Calculated properties

P at the Ge position (PGe) in GeCu₂O₄ (Fddd) (1 in 4) was studied in DFT-LDA (remark: not the ground state), where its average DOS within approximately ±0.4 eV of the Fermi level equals 0.545 states/eV per atom, its total spin moment per cell equals 0.007 μ_B and its largest local magnetic moment (spin contribution) equals 0.001 μ_B.

Within GGA-PBEsol, CrNi₈ (I4/mmm) is found to have an average DOS within approximately ±0.4 eV of the Fermi level of 1.543 states/eV per atom, a spin polarisation near the Fermi level of -13.41 % and a largest local magnetic moment (spin contribution) of 0.226 μ_B.

Cd at the In position (CdIn) in Mg₅PdIn (P4/mmm) (1 in 4) was studied in HSE, where its average DOS within approximately ±0.4 eV of the Fermi level equals 0.321 states/eV per atom.

Within HSE12s, TcBr3 (Pmmn) is found to have an average DOS within approximately ±0.4 eV of the Fermi level of 0.458 states/eV per atom.

Within BEEF-vdW, WVS3Se (P3m1) is found to have an average DOS within approximately ±0.4 eV of the Fermi level of 0.247 states/eV per atom, a spin polarisation near the Fermi level of -38.36 % and a largest local magnetic moment (spin contribution) of 0.914 μ_B.

TiMnCrO₆ (P312) was studied in EV93 (remark: not the ground state), where its average DOS within approximately ±0.4 eV of the Fermi level equals 0.331 states/eV per atom, its spin polarisation near the Fermi level equals 99.84 % and its largest local magnetic moment (spin contribution) equals 2.722 μ_B.

Zr2TiSi2 (P4/mbm) was studied in SG4, where its average DOS within approximately ±0.4 eV of the Fermi level equals 0.843 states/eV per atom and its energy relative to the composition-weighted average of Ti₃Si₂ and Zr₃Si₂ in their P4/mbm forms equals -1.156 meV/atom.

Within HSE03, La₆In₂Au₁₀Ag₃Ga₉ (C2) (middle pair) is found to have an average DOS within approximately ±0.4 eV of the Fermi level of 0.456 states/eV per atom.

HfNbN₂ (Pbcm) was studied in HSE, where its average DOS within approximately ±0.4 eV of the Fermi level equals 0.234 states/eV per atom.

Nb₅MoC₃N₃ (P3m1) was studied in HSE, where its average DOS within approximately ±0.4 eV of the Fermi level equals 0.297 states/eV per atom.

Within r²SCAN, As at the P position (AsP) in Mg₂Cu₃P (P6₃/mmc) (1 in 6) is found to have an average DOS within approximately ±0.4 eV of the Fermi level of 0.207 states/eV per atom.

O at the N position (ON) (site 2 of 4) in ZrTi₂N₃ (P3̄m1) (1 in 24) was studied in r2SCAN+D3(BJ)-ATM, where its average DOS within approximately ±0.4 eV of the Fermi level equals 0.382 states/eV per atom.

Within GGA-PBEsol, Si substituting for Ti in Ti2Rh (I4/mmm) (1 in 18) is found to have an average DOS within approximately ±0.4 eV of the Fermi level of 0.654 states/eV per atom.

Within HSE03, a neutral Ca antisite on the Tl site (CaTl) in Ca₃TlN (Pm3̄m) (40-atom cell) (remark: doubtful) is found to have an average DOS within approximately ±0.4 eV of the Fermi level of 0.503 states/eV per atom.

La6Bi2AsTe3 (P-1) was studied in SG4, where its average DOS within approximately ±0.4 eV of the Fermi level equals 0.472 states/eV per atom.

Y substituting for Hf in Hf2Si (I4/mcm) (1 in 16) was studied in WC, where its average DOS within approximately ±0.4 eV of the Fermi level equals 0.561 states/eV per atom.